{"formula": "orthorhombic Cd2BeO3", "sg": "#44", "case": "(001)-plane biaxial strain: -2.4%", "xc": "MS1", "atomic volume [Å³ per atom]": 12.4}
{"formula": "tetragonal NiHfSi", "sg": "#139", "xc": "MACE-MPA-0 (machine-learned potential)", "remark": "without LO-TO splitting", "highest optical phonon frequency at Γ [cm-1]": 331}
{"formula": "orthorhombic Hg3Cd3Se2Te4", "sg": "#21", "xc": "optB88-vdW", "remark": "doubtful: it includes the strain energy of another functional's geometry", "formation enthalpy [eV atom⁻¹]": -0.26}
{"formula": "cubic ordered FrBa0.5Sr0.5F3", "sg": "#225", "case": "(111)-plane biaxial strain: -2%", "xc": "r²SCAN+D3(BJ)", "remark": "doubtful: the cell may not be fully relaxed", "atomic volume [Å³ per atom]": 23.3}